Computed values

ωB97X-D3(BJ) predicts that the vapor-phase conversion of CoCl2 into Co(C2H5)Cl2I via CH3CH2I oxidative addition (remark: spin-contaminated; a ground state's spin is unsure) has a q_Hirshfeld(Co) in the product of 0.22 e.